{"compound": "ZrSi2 (zirconium disilicide)", "space_group": "Cmcm, orthorhombic", "system": "+3.6% biaxial strain in the (001) plane", "method": "r2SCAN+rVV10", "calculated band gap [eV]": 0.00, "measured": "unstrained ZrSi2 (Cmcm): band gap 0 eV (metallic, no gap)"}
{"compound": "ordered Ta0.5Nb2.5Mo3Al2", "space_group": "C2, monoclinic", "system": "-2.4% biaxial strain in the (001) plane", "method": "r2SCAN meta-GGA", "lattice constant a [Å]": 6.974, "b lattice parameter [Å]": 6.990, "unit-cell parameter c [Å]": 10.31, "density [g/cm³]": 8.784, "average nearest-neighbor distance [Å]": 2.554, "distance from tantalum to the closest atom in its first coordination shell [Å]": 2.590}